First-principles data

[PBEsol (partly with r2SCAN force constants) + T-matrix and Boltzmann transport] wurtzite AlN (space group P63mc), Ru on Al's site, charge +1, no free-carrier scattering, averaged over directions (remark: the same calculation in r2SCAN missed its lab check on dopants that give free carriers; the defect's scattering is probably a little low; from a small supercell, whose images affect the defect strongly): lattice thermal conductivity at 300 K (1e17 defects/cm³) = 311 W/(m K), lattice thermal conductivity at 300 K (1e18 defects/cm³) = 298 W/(m K), lattice thermal conductivity at 300 K (1e19 defects/cm³) = 239 W/(m K), lattice thermal conductivity at 300 K (1e20 defects/cm³) = 117 W/(m K), lattice thermal conductivity at 300 K (1e21 defects/cm³) = 34.8 W/(m K)